Simulation summary

PBE predicts that TaNbO5 in Cmcm has an enthalpy of formation of -2.68 eV/atom.